trigonal Ag2CuAl3 (space group P3m1) by PBEsol (remark: doubtful) → density of states within about 0.2 eV of the Fermi level 0.252 states/eV per atom
orthorhombic Ti5Cd3 (space group Cmmm) by HSE06 → density of states within about 0.2 eV of the Fermi level 0.628 states/eV per atom, shear modulus (Hill average) 55.47 GPa, Young's modulus (Hill average) 141.8 GPa, Poisson's ratio (Hill average) 0.278, longitudinal speed of sound in a polycrystal 5.226 km/s, transverse speed of sound in a polycrystal 2.898 km/s
orthorhombic LiZr4In (space group Cmmm) by r2SCAN → density of states within about 0.2 eV of the Fermi level 0.868 states/eV per atom
ZnNi3S4 (space group P-43m) by PBEsol → density of states within about 0.2 eV of the Fermi level 0.858 states/eV per atom